Q: What does PBEsol ΔSCF on r2SCAN geometries give for a vacancy of O next to a vacancy of O in α-Al2O3 (space group R-3c) (charge -2, atom: Al with 3 O at 1.92 to 2.16 Å and 1 Al at 2.40 Å, 1.3 Å from the defect) (remark: such values missed their lab check, which had only other elements)?
A: The core-level Al 2p binding-energy shift (relative to the perfect crystal) is -2.97 eV.

Q: What does HSE06 give for germanium substituting for gallium complexed with a gallium vacancy defect (Ge$_{\mathrm{Ga}}$–v$_{\mathrm{Ga}}$) in wurtzite GaN (space group P6$_{3}$mc, #186) (most favourable atomic arrangement for each defect charge) (remark: not checked against measurements)?
A: The change in formation energy at a hydrostatic volume change of -1.5% (charge -2, Fermi level at the valence band top) is 34 meV, the change in formation energy at a hydrostatic volume change of +1.5% (charge -2, Fermi level at the valence band top) is -49 meV, the change in formation energy at -2% biaxial strain in the (001) plane (charge -2, Fermi level at the valence band top) is -82 meV, the change in formation energy at +2% biaxial strain in the (001) plane (charge -2, Fermi level at the valence band top) is -345 meV, the change in formation energy at -1% strain under uniaxial stress along [100] in the most favourable orientation (charge -2, Fermi level at the valence band top) is -82 meV and the change in formation energy at +1% strain under uniaxial stress along [100] in the most favourable orientation (charge -2, Fermi level at the valence band top) is -81 meV.